First-principles data

TiCr5Si2 in P-4m2
functional: r²SCAN
remark: doubtful
energy of mixing ΔE$_{mix}$ (reference states: Ti$_3$Si and Cr$_3$Si, both in space group Pm-3n): -1.058 meV per atom

Cr1 Si2 Ti5 in P-4m2, no. 115
functional: MS1
remark: doubtful: it includes the strain energy of another functional's geometry
energy of mixing ΔE$_{mix}$ (reference states: Ti$_3$Si and Cr$_3$Si, both in space group Pm-3n): 45.86 meV per atom